Within GGA-PBEsol, orthorhombic CaZn$_{2}$ (Imma) is found to have a density of states within about 0.2 eV of the Fermi level of 0.516 states/eV per atom and a melting point of 961.0 K. In the lab, it shows a melting point of 963 K.